HSE06 on r²SCAN geometries gives an In atom (bonded to 6 O; 3.88 Å from the defect) at an O vacancy holding one H (charge +1; as H on metal; the missing O was bonded to 2 Ga and 1 Zn; nearest metals Ga at 1.8 Å, Zn at 1.8 Å, Ga at 2.9 Å, Zn at 3.8 Å and Ga at 3.9 Å) in amorphous InGaZnO4 (remark: such values missed their lab check, which had only other elements; a learned potential made the glass) a quadrupole coupling constant C_Q of ¹¹⁵In of -239 MHz.